gaseous PI2⁻, anion of: phosphorus diiodide; ωB97M-V//ωB97X-D3(BJ); spin multiplicity of the ground state 1
gaseous TaCl3; ωB97M-V//PBE0-D3(BJ) (remark: spin-contaminated; a ground state's spin is unsure); ground-state spin multiplicity 1
gaseous WMe4, name: tetramethyltungsten; ωB97M-V//ωB97X-D3(BJ); spin multiplicity of the ground state 3
gaseous Re(OH)⁻, anion of: hydroxorhenium; ωB97M-V//ωB97X-D3(BJ); spin multiplicity of the ground state 6
gaseous PtCp(OH), name: (cyclopentadienyl)(hydroxo)platinum; ωB97M-V//ωB97X-D3(BJ); spin multiplicity of the ground state 1
gaseous P(OEt)⁻, anion of: ethoxophosphorus; ωB97M-V//ωB97X-D3(BJ); spin multiplicity of the ground state 2
gaseous Co(CH3O)Cp; ωB97M-V//ωB97X-D3(BJ); ground-state spin multiplicity 4
gaseous MoCl(NH2)⁺, cation of: amidochloromolybdenum; ωB97M-V//ωB97X-D3(BJ); spin multiplicity of the ground state 4
gaseous ReOF3⁻, anion of: trifluorooxorhenium; ωB97M-V//ωB97X-D3(BJ); spin multiplicity of the ground state 2
gaseous GaH(NH2)⁻, anion of: amidohydridogallium; ωB97M-V//ωB97X-D3(BJ); spin multiplicity of the ground state 1
gaseous Mo(C6H6)(CO)⁻, anion of: (benzene)(carbonyl)molybdenum; ωB97M-V//ωB97X-D3(BJ); spin multiplicity of the ground state 2
gaseous PH(NMe2)⁻, anion of: (dimethylamido)hydridophosphorus; ωB97M-V//ωB97X-D3(BJ); spin multiplicity of the ground state 1
gaseous Rh(hfac)(chd), chd: 1,3-cyclohexadiene, hfac: hexafluoroacetylacetonato; ωB97M-V//PBE0-D3(BJ); ground-state spin multiplicity 1
gaseous La(NH2)2⁻, anion of: diamidolanthanum; ωB97M-V//ωB97X-D3(BJ); spin multiplicity of the ground state 1
gaseous MnCpF⁺, cation of: (cyclopentadienyl)fluoromanganese; ωB97M-V//ωB97X-D3(BJ); spin multiplicity of the ground state 5
gaseous WH2F, name: fluorodihydridotungsten; ωB97M-V//ωB97X-D3(BJ); spin multiplicity of the ground state 4
gaseous Cu(OH)(Me-amd)⁺, cation of: (N,N'-dimethylacetamidinato)(hydroxo)copper; ωB97M-V//ωB97X-D3(BJ) (remark: a ground state's spin is unsure); spin multiplicity of the ground state 3
gaseous WCpH2, name: (cyclopentadienyl)dihydridotungsten; ωB97M-V//ωB97X-D3(BJ) (remark: a ground state's spin is unsure); spin multiplicity of the ground state 4
gaseous RuCl3Br, name: bromotrichlororuthenium; ωB97M-V//ωB97X-D3(BJ) (remark: a ground state's spin is unsure); spin multiplicity of the ground state 1
gaseous CoMe(CO)4; ωB97M-V//PBE0-D3(BJ); ground-state spin multiplicity 1
gaseous MnO2F⁺, rearranged, cation of: fluorodioxomanganese; ωB97M-V//ωB97X-D3(BJ) (remark: spin-contaminated); spin multiplicity of the ground state 4
gaseous Hf(OMe)3⁻, anion of: trimethoxohafnium; ωB97M-V//ωB97X-D3(BJ); spin multiplicity of the ground state 1
gaseous Mn(EtCp)2⁻, anion of: bis(ethylcyclopentadienyl)manganese; ωB97M-V//ωB97X-D3(BJ); spin multiplicity of the ground state 1
gaseous ReOCl3, name: trichlorooxorhenium; ωB97M-V//ωB97X-D3(BJ); spin multiplicity of the ground state 3
gaseous BBr; ωB97M-V//PBE0-D3(BJ); ground-state spin multiplicity 1
gaseous Fe(CO)(NO)⁻, anion of: carbonyl(nitrosyl)iron; ωB97M-V//ωB97X-D3(BJ) (remark: spin-contaminated); spin multiplicity of the ground state 1
gaseous AsHPh⁺, cation of: hydrido(phenyl)arsenic; ωB97M-V//ωB97X-D3(BJ); spin multiplicity of the ground state 1
gaseous RuBr2(CO)⁺, cation of: dibromo(carbonyl)ruthenium; ωB97M-V//ωB97X-D3(BJ) (remark: a ground state's spin is unsure); spin multiplicity of the ground state 4
gaseous SbS⁻, anion of: antimony monosulfide; ωB97M-V//ωB97X-D3(BJ); spin multiplicity of the ground state 3
gaseous WHCl2, name: dichlorohydridotungsten; ωB97M-V//ωB97X-D3(BJ); spin multiplicity of the ground state 4
gaseous IrI4⁻, anion of: iridium tetraiodide; ωB97M-V//ωB97X-D3(BJ) (remark: a ground state's spin is unsure); spin multiplicity of the ground state 3
gaseous Fe(CO)3(NMe3), name: tricarbonyl(trimethylamine)iron; ωB97M-V//ωB97X-D3(BJ); spin multiplicity of the ground state 3